low-density a-InGaZnO4 model with ρ = 5.53 g·cm⁻³, Zn atom (bonded to 4 O; 3.51 Å from the defect) at an O vacancy (charge 0; the missing O was bonded to 2 In and 1 Zn; nearest metals In at 1.6 Å, In at 1.9 Å, Zn at 3.4 Å, Zn at 3.4 Å and Zn at 3.5 Å) by r2SCAN (remark: not checked against measurements; a learned potential made the glass; with the core hole its sign may differ) -> Zn 1s binding energy shift in the initial-state approximation, relative to the Zn mean in the pristine film 0.01 eV, initial-state Zn 1s core-level shift (CLS) from the same atom's binding energy in the pristine structure 0.34 eV